First-principles data

| crystal | symmetry | case | theory | remark | result |
|---|---|---|---|---|---|
| tetragonal MoPd₂NiGe₂ | P4̄m2, tetragonal | ε_biax = -0.8% in the (100) plane | r2SCAN | doubtful: the cells may differ in a second way, such as a distortion that only some of them made, so their differences needn't come from the stated change | density of electronic states g(E) within roughly 0.2 eV on either side of the Fermi level 0.923 states/eV per atom; elastic strain energy 0.682 meV/atom |
| rhombohedral BaAl₂HfO₆ | R32, rhombohedral | - | LDA (VWN) | - | calculated direct band gap 3.158 eV |